Simulation summary

## one Si atom replacing C in the vicinity of the SiO₂/4H-SiC(112̄0) interface, on the 4H-SiC side, 6.8 Å from interface 2, site with 4 Si nearest neighbors
TASK results
remark: one site in one model; the same calculation in HSE06 missed its lab check
(+1/0) charge transition level above the VBM of 4H-SiC: 0.04 eV